Simulation summary

formula  symmetry  functional  N(EF) [per eV per atom]
CoLa2  C2/m, no. 12  DFT (r2SCAN)  0.65